Formula; Symmetry; System; Functional; Remark; Result
rhombohedral Pb4SSeTe2; R3m; -; r2SCAN; without LO-TO splitting; highest phonon wavenumber at q = 0 (without LO–TO splitting) 251 cm^-1
monoclinic Zn3In3AsP2Te3; Cm; -; vdW-DF2; -; E_f -0.37 eV/atom
monoclinic MgZnSn2As4; Pc; -; HSE06; -; "ρ 4.889 g/cc; average distance from each atom to its closest neighbor 2.536 angstrom; a-axis length 6.921 angstrom; unit-cell edge length b 7.294 angstrom; c-axis lattice parameter 10.91 angstrom; cell angle beta (conventional cell) 129.4 deg"
orthorhombic Fe2BiSbO8; Immm; +2.4% uniaxial strain along [100], other dimensions held; PBEsol; -; "maximum local spin moment 1.897 Bohr magnetons; strain energy per atom 6.458 meV atom⁻¹; longitudinal stress in uniaxial tension (+) or compression (−) 7.504 GPa; density of electronic states g(E) within roughly 0.4 eV on either side of the Fermi level 0.479 states/eV per atom"